Calculated properties

Compound  Space group  System  Functional  Remark  Result
In2GaP3  Imm2  +1.5% uniaxial strain along [100]  LDA  -  calculated lowest direct bandgap 0.837 eV
orthorhombic scandium tantalate  Pnc2  -  r2SCAN+rVV10  -  directionally averaged hole effective mass (harmonic mean) 2.772 m₀; Hill shear modulus 79.18 GPa; polycrystalline Young's modulus (Hill) 208.4 GPa; Poisson's ratio (Voigt–Reuss–Hill average) 0.316; polycrystalline longitudinal sound velocity 6.510 km s⁻¹
orthorhombic NiAl$_2$  Immm  -  GGA-PBE  -  bulk elastic modulus 124 GPa
orthorhombic Cs$_2$FeAsI  Ima2  -  PET-OMat-S (machine-learned potential)  doubtful: it relaxed to a cell whose proportions differ from the given one's by over 8%  bulk elastic modulus 8 GPa
orthorhombic Nd$_2$Co$_2$In  Pbam  -  GGA-PBE  -  volume per atom 22 Å³/atom
trigonal GaAl$_3$N$_4$  P3m1  +1.5% biaxial strain parallel to (0001)  GGA-PBEsol  -  volume per atom 11 Å³/atom
2H-silver indium oxide  P6$_3$/mmc  -  MACE-MPA-0 (machine-learned potential)  -  lowest q = 0 optical phonon frequency ν$_{opt}$ (minus sign if imaginary) 32.86 cm^-1
MnI2  -  sheet  SevenNet-l3i5 (machine-learned potential)  -  average in-plane Young's modulus Y$_{2D}$ 15.47 N/m
CrAsS$_4$  -  sheet, +2.25% equibiaxial in-plane strain  r²SCAN  not the ground state  net magnetic moment μ 0.5 Bohr magnetons per atom
orthorhombic Hf$_2$ZrTiN$_4$  Pmm2  (001)-plane biaxial strain: +2%, cell clamped out of plane  GGA-PBE  -  average nearest-neighbor distance ⟨d$_{NN}$⟩ 2.250 Å; shortest N–neighbor distance in the first coordination shell 2.209 Å; largest N–ligand distance in the first coordination shell 2.335 Å
SnSi4  Cm  -2.4% biaxial strain in the (001) plane  GGA-PBEsol  -  calculated band gap 0.0 eV
trigonal Pb$_2$Ga$_2$Te$_5$  P$\bar{3}$m1  -  r2SCAN+rVV10  -  volume per atom 30 Å³/atom
hexagonal B$_2$NP  P$\bar{6}$m2  -  r2SCAN+rVV10  -  lattice parameter along the a axis 2.910 Å; c-axis lattice parameter 6.788 Å; density ρ 2.222 g/cm3; average nearest-neighbor distance ⟨d$_{NN}$⟩ 1.680 Å
Ca3TaCAs2  P-6m2  -  MACE-MPA-0 (machine-learned potential)  -  lowest q = 0 optical phonon frequency ν$_{opt}$ (minus sign if imaginary) 35.06 cm^-1
H$_2$MnO$_2$  -  sheet, -1% equibiaxial in-plane strain  HSE  -  CBM depth below vacuum 1.5 eV
cubic ErNbMo$_4$  F$\bar{4}$3m  uniaxial [110] strain of -1%  SevenNet-l3i5 (machine-learned potential)  -  E$_{strain}$ 0.537 meV atom⁻¹; uniaxial stress σ (positive in tension) -0.936 GPa